Computed values

Crystal  Space group  System  Theory  Remark  Result
pseudomorphic W/Pt(110)  -  1 ML  r2SCAN+rVV10  the slab's magnetism may be an artefact  work function (WF) 4.16 eV; shortest interfacial bond length to substrate Pt 2.56 angstrom; first-layer Bader charge per atom 0.85 e; absolute Hirshfeld spin moment per atom of the top layer 0.04 Bohr magnetons; top-layer d-band center, ε$_{d}$ − E$_{F}$ -0.51 eV
the reaction Ir(EtCp)(CO)2* + O* → Ir(CO)2* + cyclo[C(CH2CH3)(O)CHCHCHCH]* on Ir(111)  -  -  rev-vdW-DF2  this method missed its lab check; the saddle is only one stage's, and another may be higher; a lower path, on which other bonds change too, may exist; a much lower path may exist; DFT didn't follow the whole path  activation energy relative to the separately adsorbed reactants 1.50 eV
amorphous HfO2 with 6.7 F per nm²  -  Si atom (bonded to N and 3 C) of intact adsorbed SiMe3(NMe2), coverage 0.84 per nm²  r2SCAN ΔSCF on r2SCAN+rVV10 geometries  its lab check passed, but had no case like this; one small patch, and a learned potential made the glass; the surface is metastable, as it has a lower form  Si 2p3/2 binding energy (referenced to the vacuum level of the adsorbate-free surface, calibrated to one measured line) 106.57 eV
2×1-reconstructed clean Si(001)  -  reaction SiH3Cl(g) → SiH2Cl* + H* (dissociative adsorption) at the two atoms of one dimer (bare Ge and bare Ge), lateral cell area of 2.36 nm²  transition-state theory on r2SCAN+rVV10  this method missed its lab check on barriers  base-10 logarithm of the per-site rate (s⁻¹, per free site) of barrier crossing from the gas at 1 Torr and 400 °C 1.3; base-10 logarithm of the per-site rate (s⁻¹, per free site) of barrier crossing from the gas at 1 Torr and 600 °C 1.5; base-10 logarithm of the per-site rate (s⁻¹, per free site) of barrier crossing from the gas at 1 Torr and 800 °C 1.7; base-10 logarithm of the per-site rate (s⁻¹, per free site) of barrier crossing from the gas at 1 Torr and 1000 °C 1.8; log10 of the rate constant in s⁻¹ from the adsorbed state at 400 °C 8.4; log10 of the rate constant in s⁻¹ from the adsorbed state at 600 °C 9.1
CH$_{2}$C(CH)N* on NiSi(010) (Ni/Si termination, cell with b < a < c)  -  -  rev-vdW-DF2  -  shortest C-Si distance (adsorbate C, surface Si) 1.86 angstrom; shortest C-Ni distance (adsorbate C, surface Ni) 2.10 angstrom; shortest N-Si distance (adsorbate N, surface Si) 1.80 angstrom; maximum C–H bond distance in the adsorbate 1.10 angstrom; d$_{max}$(C-C) within the adsorbate 1.48 angstrom; C–N bond distance in the adsorbate 1.42 angstrom
gas-phase reaction Al(N(CH3)2)2(MeCp) → Al(MeCp) + CH3N(CH3)N(CH3)CH3  -  -  RPBE//PBE0-D3(BJ)  not checked against measurements  ΔH$_{rxn}$ at 298 K 208.2 kJ mol⁻¹
charge-compensated Sr-doped tetragonal Hf$_{0.5}$Zr$_{0.5}$O$_{2}$ (P42/nmc) with Sr on 9.38% of cation sites and vacancies on 4.69% of O sites  -  zero pressure, one Zr$_{15}$Hf$_{14}$Sr$_{3}$O$_{61}$ SQS  DFT-r2SCAN  the same calculation in r2SCAN+rVV10 missed its lab check; the tetragonal cell is distorted, and is tetragonal only on average; the cell is held, and may deform if free; nearer to cubic than to tetragonal  ⟨ε^S⟩, static relative permittivity 31.3; lowest principal low-frequency permittivity at constant strain, electronic plus ionic 24.7; median principal value of the static relative permittivity tensor, constant strain 31.5; highest principal static k value at fixed strain 37.6
freestanding AlN thin film with (11$\bar{2}$0) orientation and 10 cation layers derived from the wurtzite structure (P63mc)  -  double-sided H$_{2}$O adsorption, 4 per side per 27 Å² cell  LDA on r2SCAN+rVV10 geometries  not checked against measurements  energy with respect to bulk wurtzite (P63mc) and gas-phase H$_{2}$O at 0 K -474.4 meV per cation
the gas-phase ion-pair formation e⁻ + Fe(CO)3(NMe3) → Fe(CO)2(NMe3)⁻ + CO⁺ + e⁻  -  -  B2GP-PLYP-D3(BJ)//ωB97X-D3(BJ)  not checked against measurements; spin-contaminated; a ground state's spin is unsure  thermochemical reaction threshold ΔE(0 K) 16.21 eV
GaAs  F$\bar{4}$3m, cubic  relaxed (111)[11$\bar{2}$] shear, constant hydrostatic P = 4 GPa, stress and strain measured from the pressurized state  DFT-r2SCAN  on a coarse k-mesh that may miss the band edges  band gap at the r2SCAN maximum stress 0.00 eV
amorphous InGaZnO4 of low density (4.75 g/cm³)  -  O atom (bonded to 2 In and 2 Zn; 3.89 Å from the defect) at interstitial H (charge +1; as a hydroxyl; nearest metals Ga at 2.4 Å, In at 2.7 Å, Zn at 2.9 Å, In at 2.9 Å and Zn at 3.2 Å)  LAK on r2SCAN geometries  such values missed their lab check; a learned potential made the glass  ¹⁷O quadrupole coupling C_Q (eQV_zz/h) 1.91 MHz
beta-Si3N4  P63/m  C on Si's site next to a vacancy of N, charge +1, Cs symmetry, local vibrational mode: the 2nd highest of 2  HSE06 at r2SCAN's lattice  -  mode frequency (harmonic) 1240 cm⁻¹
hydroxylated α-cristobalite SiO$_{2}$(101) (single silanols, 4.9 OH/nm²)  -  Si atom (in C4H12NOSi; bonded to O, N and C, and to O of the surface) of the adsorbed product of the step O-SiMe2(NMe2)* + N2O → O-SiMe(NMe2)(OMe)* + N2 (earlier: SiMe2(NMe2)2 binds at O-H and loses NMe2 as HNMe2), adsorbed at an areal density of 0.61/nm²  r2SCAN on r2SCAN+rVV10 geometries  the product may have lower forms  Q$_{Bader}$ of Si (ground state) 3.07 e; final-state partial charge on Si from Bader analysis, including the charge of the core hole 2.88 e; number of electrons gained by the adsorbate on core-hole formation from Bader analysis, which overestimates the charge transfer 0.22
adsorbate-free Co(0001)  -  surface Co atom (bonded to H and 9 Co, and to Si of the adsorbate; 0.1 Å above the adsorbate-free surface's top heavy atom) beside reacted SiHMe3 (split into C3H9Si (on Co) and H (on Co)), adsorbed at an areal density of 1.19/nm²  r2SCAN+rVV10  other products may be lower  Co-H bond distance 1.76 angstrom; length of the shortest cobalt–cobalt bond 2.45 angstrom; maximum Co–Co bond length 2.50 angstrom; Co–Si bond length to the adsorbate 2.65 angstrom
anatase TiO$_{2}$  -  tantalum at the titanium position (Ta$_{\mathrm{Ti}}$), each chemical potential set to the energy per atom of the pure element  rev-vdW-DF2 with HSE06 band edges  not checked against measurements  formation energy with the Fermi level at midgap -0.79 eV; energetically most favorable charge state, Fermi level halfway between VBM and CBM 1 e
decomposition of surface-bound CH$_{2}$NCH to surface-bound CH$_{2}$N and CH on silicon-terminated TaSi$_{2}$(10$\bar{1}$2)  -  -  RPBE//rev-vdW-DF2  not checked against measurements; the surface itself rearranges  reaction energy at infinite separation of the adsorbed species -0.62 eV